Zn2TaN3 (space group Cmc21) by r2SCAN → minimum optical phonon frequency ω_min at the Γ point (imaginary modes negative) 96.69 cm^-1, orientation-averaged phonon thermal conductivity at 300 K 22.79 W/m-K, isotopically pure lattice thermal conductivity κ_pure at 300 K, averaged over x, y and z 23.85 W/m-K
ZrCaTeO6 (space group P312) by optPBE-vdW → elastic stiffness coefficient c33 100.2 GPa, elastic stiffness coefficient c44 40.21 GPa, Poisson's ratio (Voigt–Reuss–Hill average) 0.290, polycrystalline longitudinal sound velocity 5.845 km s⁻¹, polycrystalline shear wave velocity 3.177 km s⁻¹, ΘD (elastic) 436.7 K
Al3InSbAs3 (space group Pm) by r2SCAN → unit-cell parameter a 6.867 Å, b 4.160 Å, unit cell dimension c 7.211 Å, volumetric mass density 4.371 g/cc, average distance from each atom to its closest neighbor 2.502 Å, lattice angle β of the conventional cell 90.01 deg
Al6PAs5 (space group P-4m2), external pressure of 4 GPa by TM → V/N 21.2 Å³ per atom
Ga2CuLiSeS3 (space group Cm) by r2SCAN+D3(BJ)-ATM → formation energy per atom -0.94 eV atom⁻¹
InSrClBr2 (space group P21/m), +2.4% biaxial strain parallel to (001), zero out-of-plane strain by MS2 → calculated smallest valence-to-conduction band gap at the same k-point 3.196 eV
Al2Ta3 (space group P4/mbm) by PBEsol → calculated bandgap energy 0.00 eV
PtNbTa3 (space group Cm) by PET-OMat-S (machine-learned potential) → shear modulus (VRH average) 65.66 GPa, Young's modulus E in the Hill approximation 177.8 GPa, highest zone-center phonon frequency of the computed cell 213.6 cm^-1, E_mix (ref. Ta4Pt and Nb4Pt, both I4/m) -2.041 meV atom⁻¹, Poisson's ratio (Voigt–Reuss–Hill average) 0.354, polycrystalline longitudinal sound velocity 4.307 km s⁻¹
Ga3B4P7 (space group I-4m2), external pressure of 6 GPa by PBEsol (remark: without LO-TO splitting) → maximum zone-center phonon frequency (no LO-TO splitting) 742 cm^-1
Ga3AgBa (space group I-4m2), same cell size and shape as BaMgGa3 by HSE06 (remark: without LO-TO splitting) → maximum zone-center phonon frequency (no LO-TO splitting) 160 cm^-1
La2Sr3O5Te (space group P4/mmm) by r2SCAN → V/N 22.4 Å³ per atom
Cd2Pb2SSe3 (space group Pm) by PBEsol → formation energy per atom -0.51 eV atom⁻¹
Co2LuGe2 (space group I4/mmm), +3% uniaxial deformation along [001] by SCAN → electronic DOS in a window of about ±0.2 eV centered on the Fermi energy 0.363 states/eV per atom
VTa3Hf2C6 (space group P-3m1) by PBEsol+DMFT → maximum PM-phase persistent d-shell moment 0.247 Bohr magnetons, largest instantaneous d-electron local moment 1.790 Bohr magnetons, quasiparticle mass enhancement 1.113
ZnLaAs (space group P63/mmc) by HISS → calculated bandgap energy 0.00 eV
Zn2Sb (space group P63/mmc) by LDA → electronic DOS in a window of about ±0.2 eV centered on the Fermi energy 0.342 states/eV per atom